DFT results

Q: What does r²SCAN+rVV10 give for KMnSb (space group P4/nmm) (at 300 K)?
A: The lattice thermal conductivity is 3.6 W/m·K, the monoisotopic lattice thermal conductivity is 3.6 W/m·K, the lattice thermal conductivity at a grain size of 100 nm is 2.4 W/m·K, the lattice component of thermal diffusivity is 2.6 mm²/s, the constant-volume volumetric heat capacity ρc_v is 1.39 MJ/(m³ K) and the heat-capacity-weighted mean anharmonic linewidth relative to frequency (%) is 1.1.

Task: estimate the r2SCAN result for SrMnPF (space group P4/nmm) (at 600 K).
Answer: κ<sub>ph</sub> ∥ a 4.7 W/m·K, lattice contribution to the b-axis thermal conductivity 4.7 W/m·K and phonon thermal conductivity parallel to c 2.5 W/m·K

Task: estimate the r2SCAN result for orthorhombic RhF<sub>4</sub> (space group No. 43) (at 600 K).
Answer: lattice thermal conductivity 2.4 W/m·K, monoisotopic lattice thermal conductivity 2.4 W/m·K, lattice thermal conductivity at a grain size of 100 nm 1.9 W/m·K, lattice component of thermal diffusivity 0.77 mm²/s, constant-volume volumetric heat capacity ρc_v 3.09 MJ/(m³ K) and heat-capacity-weighted mean anharmonic linewidth relative to frequency (%) 5.2

Task: estimate the r2SCAN result for orthorhombic Ga<sub>3</sub>PSe<sub>3</sub> (space group No. 31) (at 300 K).
Answer: κ<sub>ph</sub> ∥ a 12 W/m·K, lattice contribution to the b-axis thermal conductivity 4.3 W/m·K and phonon thermal conductivity parallel to c 5.6 W/m·K

Task: estimate the r2SCAN result for trigonal Ti<sub>6</sub>O (space group No. 163) (at 600 K) (remark: metallic, and in good metals electrons carry most of the heat; by r2SCAN, their part is 7.7 W/(m K) at 300 K; the lattice part leaves out scattering by electrons, so may be too high).
Answer: κ<sub>ph</sub> ∥ a 4.8 W/m·K, lattice contribution to the b-axis thermal conductivity 4.8 W/m·K and phonon thermal conductivity parallel to c 7.4 W/m·K

Task: estimate the r2SCAN result for SrGe2P2 (space group P42mc) (at 600 K).
Answer: κ<sub>ph</sub> ∥ a 0.84 W/m·K, lattice contribution to the b-axis thermal conductivity 0.84 W/m·K and phonon thermal conductivity parallel to c 0.78 W/m·K

Q: What does r²SCAN+rVV10 give for trigonal Nb<sub>3</sub>SeI<sub>3</sub>Br<sub>4</sub> (space group No. 156) (at 300 K)?
A: The κ<sub>ph</sub> ∥ a is 3.9 W/m·K, the lattice contribution to the b-axis thermal conductivity is 3.9 W/m·K and the phonon thermal conductivity parallel to c is 0.92 W/m·K.

Task: estimate the r2SCAN result for rhombohedral NaScS<sub>2</sub> (space group No. 166) (at 300 K).
Answer: κ<sub>ph</sub> ∥ a 8.1 W/m·K, lattice contribution to the b-axis thermal conductivity 8.1 W/m·K and phonon thermal conductivity parallel to c 3.2 W/m·K